formula	system	functional	remark	result
amorphous Si₃N₄ with surface densities of 4.3 NH₂ and 4.3 NH per nm²	reaction [C2H3O2]* + RuCp2 → C5H5* + [C2H3O2]Ru(C5H5) (RuCp2 = bis(cyclopentadienyl)ruthenium) at a full inhibitor layer of acetic acid (bound by AcOH + NH2* → C2H3O2* + NH3; 4.3 per nm²), 10 Pa gas pressure, 1.16 nm² cell	transition-state theory on optB88-vdW//r2SCAN+rVV10	not checked against measurements; from a constrained structure, not a true saddle; its edge-sharing tetrahedra may be unusually reactive; one patch of a glass that a learned potential made; the slab has a lower form; with estimated vibrations	log10 of the rate constant of the reaction from the adsorbed state in s⁻¹ (250 °C) -33.6
a-SiO₂ slab with 4.1 surface OH per nm²	reaction O-H* + WF6 → O-WF5* + HF at a full inhibitor layer of acetic acid (bound by AcOH + OH* → C2H3O2* + H2O; 3.4 per nm²), 10 Pa gas pressure, 1.45 nm² cell	transition-state theory on rev-vdW-DF2//r2SCAN+rVV10	not checked against measurements; one patch of a glass that a learned potential made; the slab has a lower form; with estimated vibrations	log10 of the rate constant of the reaction from the adsorbed state in s⁻¹ (400 °C) -3.4
bare Cu(111) slab	reaction [C6H5S]* + Ru(EtCp)2 → EtCp* + [C6H5S]Ru(EtCp) (Ru(EtCp)2 = bis(ethylcyclopentadienyl)ruthenium) at a full inhibitor layer of benzenethiol (bound by PhSH → C6H5S* + ½ H2; 5.4 per nm²), 10 Pa gas pressure, 1.48 nm² cell	transition-state theory on optB88-vdW//r2SCAN+rVV10	not checked against measurements; a surface atom is drawn up, over an unknown barrier; an inhibitor lifts off the surface, over an unknown barrier; an unconfirmed saddle; with estimated vibrations	log10 of the rate constant of the reaction from the adsorbed state in s⁻¹ (250 °C) -8.7
Si(100)-(2×1):Cl with one Cl per dimer atom	reaction AsH3 → AsH2* + H* (opening one of the surface's Si-Si bonds), 10 Pa gas pressure, 1.18 nm² cell	transition-state theory on rev-vdW-DF2//r2SCAN+rVV10	this method missed its lab check on sticking probabilities; with estimated vibrations	log10 of the rate constant of the reaction from the adsorbed state in s⁻¹ (250 °C) -7.5
bare W(110) slab	reaction FC6H4NH2 → C6H5FN* + H* (by C-H scission), 10 Pa gas pressure, 1.13 nm² cell	transition-state theory on rev-vdW-DF2//r2SCAN+rVV10	this method missed its lab check on sticking probabilities; with estimated vibrations	log10 of the rate constant of the reaction from the adsorbed state in s⁻¹ (250 °C) 6.4
a-HfO₂ slab with 6.7 surface OH per nm²	reaction O-H* + Hf(MeCp)2Me(OMe) → O-Hf(MeCp)2(OMe)* + CH4 (Hf(MeCp)2Me(OMe) = methoxo(methyl)bis(methylcyclopentadienyl)hafnium) at a full inhibitor layer of trimethoxy(propyl)silane (bound by Si(nPr)(OMe)3 + H* → SiC5H13O2* + CH4O; 2.5 per nm²), 10 Pa gas pressure, 1.19 nm² cell	transition-state theory on HSE06-D3(BJ)//r2SCAN+rVV10	not checked against measurements; from a constrained structure, not a true saddle; one patch of a glass that a learned potential made; with estimated vibrations	log10 of the rate constant of the reaction from the adsorbed state in s⁻¹ (250 °C) -35.7
clean (100)-oriented TiN surface	reaction [C5HF6O2]* + Ru(EtCp)2 → EtCp* + [C5HF6O2]Ru(EtCp)* (Ru(EtCp)2 = bis(ethylcyclopentadienyl)ruthenium) at a full inhibitor layer of hexafluoroacetylacetone (enol) (bound by Hhfac → C5HO2F6* + ½ H2; 2.8 per nm²), 10 Pa gas pressure, 1.78 nm² cell	transition-state theory on rev-vdW-DF2//r2SCAN+rVV10	not checked against measurements; from a constrained structure, not a true saddle; its electronic state is in doubt; with estimated vibrations	log10 of the rate constant of the reaction from the adsorbed state in s⁻¹ (250 °C) -71.1
a-Al₂O₃ slab with 7.2 surface OH per nm²	reaction MoCl5 → MoCl4* + Cl* at a full inhibitor layer of trichloro(propyl)silane (bound by Si(nPr)Cl3 + H* → SiC3H7Cl2* + HCl; 2.7 per nm²), less one molecule per cell,, 10 Pa gas pressure, 1.11 nm² cell	transition-state theory on HSE06-D3(BJ)//r2SCAN+rVV10	not checked against measurements; one patch of a glass that a learned potential made; the slab has a lower form; with estimated vibrations	log10 of the rate constant of the reaction from the adsorbed state in s⁻¹ (400 °C) 1.7
bare Ru(0001)	reaction Al(iBu)3 → C12H26Al* + H* (by C-H scission; Al(iBu)3 = triisobutylaluminium), 1.57 nm² cell, gas at 10 Pa	transition-state theory on optB88-vdW//r2SCAN+rVV10	r2SCAN+rVV10 missed its lab check on sticking probabilities; a lower path may exist; with estimated vibrations	log10 of the rate constant of the reaction from the adsorbed state in s⁻¹ (250 °C) 9.2
hydroxylated monoclinic ZrO₂ (1̄11) surface with a bridging OH density of 4.5 nm⁻²	reaction [C5H13O2Si]* + Ru(tmm)(CO)3 → [C5H13O2Si]Ru(tmm)(CO)2* + CO (Ru(tmm)(CO)3 = tricarbonyl(trimethylenemethane)ruthenium) at a full inhibitor layer of trimethoxy(propyl)silane (bound by Si(nPr)(OMe)3 + H* → SiC5H13O2* + CH4O; 2.3 per nm²), less one molecule per cell,, 10 Pa gas pressure, 1.33 nm² cell	transition-state theory on ωB97M-V//r2SCAN+rVV10	not checked against measurements; from a constrained structure, not a true saddle; with estimated vibrations	log10 of the rate constant of the reaction from the adsorbed state in s⁻¹ (250 °C) -20.9
bare Mo(110)	reaction MoCl5 → MoCl5* (between the inhibitors) at a full inhibitor layer of 1-hexyne (bound by BuCCH → C6H9* + ½ H2; 5.9 per nm²), less one molecule per cell,, 1.54 nm² cell, gas at 10 Pa	transition-state theory on rev-vdW-DF2//r2SCAN+rVV10	not checked against measurements; from a constrained structure, not a true saddle; the adsorbed precursor is ionized, so this holds only at about one per cell; the top may be a constrained point on the way into the layer; with estimated vibrations	log10 of the rate constant of the reaction from the adsorbed state in s⁻¹ (400 °C) 5.7
a-Ta₂O₅ slab with 4.7 surface OH per nm²	reaction O-H* + HfCp2Me2 → O-Hf(C5H5)Me2* + CpH (HfCp2Me2 = bis(cyclopentadienyl)dimethylhafnium), 10 Pa gas pressure, 1.27 nm² cell	transition-state theory on rev-vdW-DF2//r2SCAN+rVV10	this method missed its lab check on sticking probabilities; one patch of a glass that a learned potential made; the slab has a lower form; with estimated vibrations	log10 of the rate constant of the reaction from the adsorbed state in s⁻¹ (250 °C) 0.2